Computed values

CuAs2O6 [P-1] by PBEsol (remark: doubtful) → theoretical band gap 0.7 eV
SrCa2Sc4O9 [R32] by GW (G0W0 from PBE) → theoretical band gap 5.7 eV
Sr2Zn3Al5 [P-4m2], +3% biaxial strain in the (110) plane, other dimensions held by PBEsol → energy relative to the unstrained cell 14.64 meV/atom, mean in-plane stress, positive in tension 3.679 GPa
La2RhPt3Si4 [P-4m2] by PET-OMAD-S (machine-learned potential) → formation energy -1.2 eV per atom
Sb3Se4 [P63/m] by HSEsol → density of states within about 0.4 eV of the Fermi level 0.379 states/eV per atom
Cr2NiCu [P4/mmm] by r²SCAN → net magnetic moment 0.0 μB per atom
Ni4BSi [P4/mmm] by HSE06 → density of states within about 0.2 eV of the Fermi level 0.155 states/eV per atom
B2Br3I3 [P-6], at 1 GPa by rev-vdW-DF2 → volume 32 Å³ per atom